First-principles data

CeCoIn<sub>5</sub> (P4/mmm) / r2SCAN+D3 / ΔE<sub>f</sub> -0.33 eV atom⁻¹
ZnMn2O4 (I41/amd) / DFT-LDA (remark: the same as without the splitting, since it is a metal in LDA) / frequency of the highest optical mode at Γ with LO–TO splitting 700 cm⁻¹